Simulation summary

compound  symmetry  method  result
In3Se3Br  P3m1  r2SCAN+rVV10  largest principal effective mass of holes 2.64 mₑ; energy separation between the highest and second-highest valence bands at the VBM k-point 0.75 eV; smallest vertical gap to the next band up among states near the conduction band edge 0.96 eV; smallest separation ΔE_min to the next band for near-edge hole states 0.61 eV; mean in-plane effective mass of electrons me* 0.16 mₑ
S₃SeTa  P1̄  r2SCAN+rVV10  largest principal effective mass of holes 6.08 mₑ; energy separation between the highest and second-highest valence bands at the VBM k-point 1.95 eV; smallest vertical gap to the next band up among states near the conduction band edge 0.42 eV; minimum vertical separation between the two highest valence bands near the VBM 1.45 eV
AgIn₂PS₂  I4̄m2  r2SCAN+rVV10  largest principal effective mass of holes 0.96 mₑ; energy separation between the highest and second-highest valence bands at the VBM k-point 0.00 eV; smallest vertical gap to the next band up among states near the conduction band edge 1.77 eV; smallest separation ΔE_min to the next band for near-edge hole states 0.00 eV; heavier-carrier mean m* 0.75 mₑ
cubic K₂O₃Sn₂  -  r2SCAN meta-GGA  largest principal effective mass of holes 0.27 mₑ; energy separation between the highest and second-highest valence bands at the VBM k-point 2.23 eV; smallest vertical gap to the next band up among states near the conduction band edge 0.00 eV; smallest separation ΔE_min to the next band for near-edge hole states 2.08 eV; heavier-carrier mean m* 0.95 mₑ
I₇Nb₃Te  P3m1  r2SCAN+rVV10  largest principal effective mass of holes 5.27 mₑ; energy separation between the highest and second-highest valence bands at the VBM k-point 0.00 eV; smallest vertical gap to the next band up among states near the conduction band edge 0.79 eV; smallest separation ΔE_min to the next band for near-edge hole states 0.00 eV; mean in-plane effective mass of electrons me* 2.07 mₑ
Bi₂S₂Te  R3m  r2SCAN+D4  largest principal effective mass of holes 1.24 mₑ; energy separation between the highest and second-highest valence bands at the VBM k-point 0.46 eV; valence-band complexity factor 3.4
BiCr₃S₆  C2/m  r2SCAN+rVV10  largest principal effective mass of holes 1.82 mₑ; energy separation between the highest and second-highest valence bands at the VBM k-point 0.57 eV; smallest vertical gap to the next band up among states near the conduction band edge 0.30 eV; smallest separation ΔE_min to the next band for near-edge hole states 0.27 eV
AuCl₆Cs₂Sb  Fm3̄m  r2SCAN+rVV10  largest principal effective mass of holes 0.31 mₑ; energy separation between the highest and second-highest valence bands at the VBM k-point 1.11 eV; smallest vertical gap to the next band up among states near the conduction band edge 2.76 eV; smallest separation ΔE_min to the next band for near-edge hole states 1.01 eV; max(me*, mh*) over all directions 0.31 mₑ; larger of the electron and hole density-of-states effective masses 0.93 mₑ